* bixbyite In₂O₃, Ga-N pair (Ga_In–N_O), charge 0, spin 1/2, on the In site with 6 O at a mean 2.19 Å, about C1 symmetry, nucleus: N with 1 Ga at 2.00 Å and 3 In at 2.18 to 2.49 Å, part of the defect and with the most spin: DD-PBE0 on HSE06 geometries isotropic hyperfine parameter A_iso of ¹⁴N 24.2 MHz, ¹⁴N dipolar HFCC A_dip (A∥ = A_iso + 2A_dip) 37.0 MHz, ¹⁴N quadrupole coupling constant e²qQ/h 4.95 MHz, local spin population from Voronoi analysis 0.836 electrons
* wurtzite AlN [P63mc], Ga on Al's site next to S on N's site, charge 0, spin 1/2, about Cs symmetry, nucleus: N with 3 Al at 1.86 to 1.88 Å and 1 Ga at 1.97 Å, 1.97 Å from the atom with the most spin: r2SCAN on HSE06 geometries (remark: in a test radical the isotropic part was over 25% off the all-electron value) isotropic hyperfine parameter A_iso of ¹⁴N 40.7 MHz, ¹⁴N dipolar HFCC A_dip (A∥ = A_iso + 2A_dip) 2.83 MHz
* wurtzite GaN [No. 186], Sc-vacancy pair (Sc_Ga–v_Ga), charge -2, spin 1/2, about C1 symmetry, nucleus: N with 3 Ga at 1.92 to 1.93 Å, with the most spin: DD-PBE0 on HSE06 geometries isotropic hyperfine parameter A_iso of ¹⁴N 34.8 MHz, ¹⁴N dipolar HFCC A_dip (A∥ = A_iso + 2A_dip) 37.8 MHz, ¹⁴N quadrupole coupling constant e²qQ/h 3.93 MHz, local spin population from Voronoi analysis 0.824 electrons
* h-BN [No. 194], Mg-N pair (Mg_B–N_B), at the measured lattice, charge +2, spin 1/2, about C1 symmetry, nucleus: N with 3 N at 1.27 to 1.36 Å, part of the defect, 4.04 Å from the atom with the most spin: PBEsol on HSE06 geometries isotropic hyperfine parameter A_iso of ¹⁴N -0.21 MHz, ¹⁴N dipolar HFCC A_dip (A∥ = A_iso + 2A_dip) -0.28 MHz, ¹⁴N quadrupole coupling constant e²qQ/h 1.33 MHz, local spin population from Voronoi analysis -0.002 electrons
* zinc-blende GaAs [F-43m], Ga on As's site next to N on As's site, charge 0, spin 1, about Cs symmetry, nucleus: N with 4 Ga at 2.04 to 2.06 Å, part of the defect, 3.96 Å from the atom with the most spin: PBEsol on HSE06 geometries (remark: the ground state is unsure) isotropic hyperfine parameter A_iso of ¹⁴N -0.44 MHz, ¹⁴N dipolar HFCC A_dip (A∥ = A_iso + 2A_dip) -0.09 MHz, ¹⁴N quadrupole coupling constant e²qQ/h -0.51 MHz, local spin population from Voronoi analysis -0.001 electrons
* β-N₄Si₃, Tc replacing Si (Tc_Si), charge 0, spin 1/2, about Cs symmetry, nucleus: N with 2 Si at 1.70 to 1.72 Å and 1 Tc at 1.87 Å, 1.87 Å from the atom with the most spin: PBEsol on HSE06 geometries isotropic hyperfine parameter A_iso of ¹⁴N -1.97 MHz, ¹⁴N dipolar HFCC A_dip (A∥ = A_iso + 2A_dip) -0.27 MHz, ¹⁴N quadrupole coupling constant e²qQ/h 0.71 MHz, local spin population from Voronoi analysis 0.005 electrons
* α-Al₂O₃, N-Zr pair (N_O–Zr_Al), charge +1, spin 1/2, about C1 symmetry, nucleus: N with 3 Al at 1.91 to 2.05 Å and 1 Zr at 2.18 Å, part of the defect and with the most spin: hybrid DFT (HSE06) isotropic hyperfine parameter A_iso of ¹⁴N 21.9 MHz, ¹⁴N dipolar HFCC A_dip (A∥ = A_iso + 2A_dip) 37.9 MHz, ¹⁴N quadrupole coupling constant e²qQ/h 5.97 MHz, nuclear quadrupole coupling asymmetry η 0.11, local spin population from Voronoi analysis 0.818 electrons, integrated s spin density inside the atomic PAW sphere 0.018 electrons
* rutile O₂Sn [No. 136], N-N pair (N_O–N_O), charge +2, spin 1, about C1 symmetry, nucleus: N with 1 N at 1.28 Å and 3 Sn at 2.24 to 2.41 Å, part of the defect, 1.28 Å from the atom with the most spin: hybrid DFT (HSE06) isotropic hyperfine parameter A_iso of ¹⁴N 10.4 MHz, ¹⁴N dipolar HFCC A_dip (A∥ = A_iso + 2A_dip) 12.0 MHz, ¹⁴N quadrupole coupling constant e²qQ/h 1.15 MHz, nuclear quadrupole coupling asymmetry η 0.45, local spin population from Voronoi analysis 0.755 electrons, integrated s spin density inside the atomic PAW sphere 0.016 electrons